O vacancy near the interface of SiO2 on the polar faces of Al0.25Ga0.75N, Al0.25Ga0.75N(000-1)/a-SiO2, N face, interface 2, 4.1 Å into a-SiO2, site coordinated by 2 Si
functional: HSE06 hybrid DFT
remark: one site in one model; a metastable level; this method missed its lab check
transition level above valence band of Al0.25Ga0.75N (+2/+1): 1.22 eV
transition level below conduction band of Al0.25Ga0.75N (+2/+1): 2.50 eV
transition level above valence band of amorphous SiO2 (+2/+1): 2.06 eV
transition level below conduction band of amorphous SiO2 (+2/+1): 5.41 eV
transition level above valence band of Al0.25Ga0.75N (+1/0): 1.03 eV
transition level below conduction band of Al0.25Ga0.75N (+1/0): 2.69 eV

silicon dangling bond bonded to three N with As substituted for the silicon atom, near the interface of Si3N4 on the polar faces of Al0.25Ga0.75N, interface 2, Al0.25Ga0.75N (000-1) (N face)/amorphous Si3N4, d = 1.0 Å into the Si3N4
functional: HISS
remark: one site in one model; includes a wider rearrangement of the stack; the same calculation in HSE06 missed its lab check
transition level above valence band of Al0.25Ga0.75N (-1/-2): 4.06 eV